First-principles data

## LiLu2Pd (space group P4/nmm)
a learned potential, on a structure that the potential relaxed and DFT didn't results
MLIP-relaxed volume (no DFT relaxation): 22.31 A^3/atom
E_f (MLIP energy and geometry, not DFT-relaxed): -0.419 eV/atom
ML-potential decomposition energy (negative if stable, structure relaxed by the potential and not by DFT): 80 meV atom⁻¹

## BiCo2O6 (space group R3)
a learned potential, on a structure that the potential relaxed and DFT didn't results
MLIP-relaxed volume (no DFT relaxation): 11.80 A^3/atom
E_f (MLIP energy and geometry, not DFT-relaxed): -0.872 eV/atom
ML-potential decomposition energy (negative if stable, structure relaxed by the potential and not by DFT): 211 meV atom⁻¹

## NaMoAs (space group P6_3/m)
a learned potential, on a structure that the potential relaxed and DFT didn't results
MLIP-relaxed volume (no DFT relaxation): 23.10 A^3/atom
E_f (MLIP energy and geometry, not DFT-relaxed): -0.303 eV/atom
ML-potential decomposition energy (negative if stable, structure relaxed by the potential and not by DFT): 83 meV atom⁻¹

## MgTi6O3 (space group C2/m)
a learned potential, on a structure that the potential relaxed and DFT didn't results
MLIP-relaxed volume (no DFT relaxation): 13.38 A^3/atom
E_f (MLIP energy and geometry, not DFT-relaxed): -1.677 eV/atom
ML-potential decomposition energy (negative if stable, structure relaxed by the potential and not by DFT): 153 meV atom⁻¹